Calculated properties

When the surface reaction Ti(NH₃)I₃_ads → Ti(NH₂)I₃_ads + H_ads on TiN(100), N/Ti termination is calculated with RPBE//rev-vdW-DF2, the activation energy (Ea) relative to the adsorbed reactant state is 0.60 eV. We ran optB88-vdW//rev-vdW-DF2 on the reaction P2* → 2 P* on Ni-terminated δ-Ni2Si(100) (axes b < a < c) (remark: the same calculation in rev-vdW-DF2 missed its lab check; the saddle has no imaginary mode on a rigid slab; the barrier may be too low, as DFT didn't follow the whole path) and found that its activation energy (Ea) relative to the adsorbed reactant state is 0.29 eV. When the dissociation of adsorbed SiH₃SiH₂SiH₂ into adsorbed SiH₂SiH₂ and SiH₃ on the Si-terminated NiSi₂(111) surface is calculated with rev-vdW-DF2 (remark: this method missed its lab check), the activation energy (Ea) relative to the adsorbed reactant state is 0.83 eV. We ran optB88-vdW//rev-vdW-DF2 on the dissociation of adsorbed CH₃C(C)CH into adsorbed CH₃CC and CH on the Si-terminated Mo₃Si(110) surface (remark: the same calculation in rev-vdW-DF2 missed its lab check) and found that its activation energy (Ea) relative to the adsorbed reactant state is 1.58 eV. When the dissociation step *Ru(PF₃)₅ → *Ru(PF₃)₄ + *PF₃ on the (0001) facet of Ru is calculated with optB88-vdW//rev-vdW-DF2 (remark: the same calculation in rev-vdW-DF2 missed its lab check; the saddle is mainly another motion than the bond's breaking), the activation energy (Ea) relative to the adsorbed reactant state is 0.40 eV and the apparent activation energy relative to the gas-phase reactant is -0.34 eV. When SiCl₂(ads) → SiCl(ads) + Cl(ads) on Si-terminated tetragonal WSi₂(112) is calculated with r²SCAN+rVV10//rev-vdW-DF2 (remark: the same calculation in rev-vdW-DF2 missed its lab check), the activation energy (Ea) relative to the adsorbed reactant state is 0.36 eV and the apparent activation energy relative to the gas-phase reactant is -2.26 eV. We ran r²SCAN+rVV10//rev-vdW-DF2 on the dissociation step *Mo(CO)₂(NO) → *Mo(CO)₂ + *NO on the (321) facet of Mo (remark: the same calculation in rev-vdW-DF2 missed its lab check; the saddle has no imaginary mode on a rigid slab) and found that its activation energy (Ea) relative to the adsorbed reactant state is 0.71 eV. We ran RPBE//rev-vdW-DF2 on SiClCH₃* dissociation to CH₃* and SiCl* on the Si termination of ZrSi₂(021) (c < a < b setting) and found that its activation energy (Ea) relative to the adsorbed reactant state is 1.42 eV.